DFT results

A Zn atom (bonded to 5 O; 3.58 Å from the defect) at an O vacancy holding one H (charge -1; as H on metal; the missing O was bonded to 2 In, 1 Ga and 1 Zn; nearest metals Zn at 1.6 Å, In at 2.0 Å, In at 2.7 Å, Ga at 3.3 Å and Zn at 3.4 Å) in a-InGaZnO₄ (low density, 5.53 g/cc) was studied in HSE06 on r²SCAN geometries (remark: such values missed their lab check; a learned potential made the glass; metals trap two of the electrons, and in HSE06 such forms are almost never as stable as charge +1; includes a lasting rearrangement of the glass), where its ⁶⁷Zn C_Q equals 13.8 MHz.
A Zn atom (bonded to 5 O at 1.98 to 2.47 Å) in amorphous ternary oxide containing indium and zinc in a mole ratio of 1 to 3 (quenched, defect-free, sample ID 3) was studied in r2SCAN (remark: such values missed their lab check; a learned potential made the glass), where its ⁶⁷Zn C_Q equals 17.7 MHz and its electric field gradient asymmetry parameter equals 0.24.
Within HSE06 on r²SCAN geometries, a Zn atom (bonded to 4 O; 2.06 Å from the defect) at an O vacancy (charge +2; the missing O was bonded to 1 Ga and 3 Zn; nearest metals Zn at 2.1 Å, Ga at 2.3 Å, Zn at 2.5 Å, Zn at 2.6 Å and Zn at 3.1 Å) in amorphous multicomponent oxide with In, Ga and Zn cations in a mole ratio of 1:3:6 (remark: such values missed their lab check; a learned potential made the glass; includes a lasting rearrangement of the glass) is found to have a ⁶⁷Zn C_Q of 30.1 MHz.
Within LAK on r²SCAN geometries, a Zn atom (bonded to 4 O; 3.53 Å from the defect) at an O vacancy holding one H (charge +1; as H on metal; the missing O was bonded to 1 Ga and 2 Zn; nearest metals Ga at 1.8 Å, Zn at 2.0 Å, Zn at 2.5 Å, Zn at 3.5 Å and Zn at 3.7 Å) in amorphous In-Ga-Zn oxide (In:Ga:Zn = 1:1:2) (remark: such values missed their lab check; a learned potential made the glass; the sign means little, as η is near 1) is found to have a ⁶⁷Zn C_Q of 24.8 MHz.
A Zn atom (bonded to 4 O; 3.86 Å from the defect) at an O vacancy (charge +2; the missing O was bonded to 1 In, 1 Ga and 2 Zn; nearest metals Ga at 1.9 Å, In at 2.4 Å, Zn at 2.4 Å, Zn at 2.9 Å and Zn at 3.0 Å) in amorphous multicomponent oxide with In, Ga and Zn cations in a mole ratio of 3:1:2 was studied in LAK on r²SCAN geometries (remark: such values missed their lab check; a learned potential made the glass; includes a lasting rearrangement of the glass; the sign means little, as η is near 1), where its ⁶⁷Zn C_Q equals -21.7 MHz.
Within r2SCAN, a Zn atom (bonded to 4 O; 2.70 Å from the defect) at interstitial H (charge -1; as a hydroxyl; nearest metals In at 2.6 Å, Zn at 2.6 Å, In at 2.7 Å, Zn at 2.7 Å and In at 2.8 Å) in amorphous In-Ga-Zn oxide (In:Ga:Zn = 5:1:6) (remark: such values missed their lab check; a learned potential made the glass; the structure isn't a minimum in HSE06; it may ionize in a larger cell; metals trap two of the electrons, and in HSE06 such forms are almost never as stable as charge +1) is found to have a ⁶⁷Zn C_Q of 39.8 MHz and an electric field gradient asymmetry parameter of 0.14.
A Zn atom (bonded to 4 O; 2.85 Å from the defect) at an O vacancy holding one H (charge -1; as H on metal; the missing O was bonded to 1 In and 2 Zn; nearest metals Zn at 1.9 Å, Zn at 1.9 Å, In at 2.5 Å, Zn at 3.0 Å and Ga at 3.1 Å) in amorphous multicomponent oxide with In, Ga and Zn cations in a mole ratio of 1:1:4 was studied in HSE06 on r²SCAN geometries (remark: such values missed their lab check; a learned potential made the glass; metals trap two of the electrons, and in HSE06 such forms are almost never as stable as charge +1; includes a lasting rearrangement of the glass), where its ⁶⁷Zn C_Q equals 18.1 MHz.
Within LAK on r²SCAN geometries, a Zn atom (bonded to 4 O; 3.79 Å from the defect) at an O vacancy (charge +2; the missing O was bonded to 4 Zn; nearest metals Zn at 2.0 Å, Zn at 2.4 Å, Zn at 2.4 Å, Zn at 2.5 Å and Zn at 3.2 Å) in amorphous In-Zn oxide (In:Zn = 1:5) (remark: such values missed their lab check; a learned potential made the glass; includes a lasting rearrangement of the glass) is found to have a ⁶⁷Zn C_Q of 17.1 MHz.
Within LAK on r²SCAN geometries, a Zn atom (bonded to 4 O at 1.89 to 2.03 Å) in amorphous ternary oxide containing gallium and zinc in a mole ratio of 1 to 5 (quenched, defect-free, sample ID 1) (remark: such values missed their lab check; a learned potential made the glass) is found to have a ⁶⁷Zn C_Q of -6.4 MHz.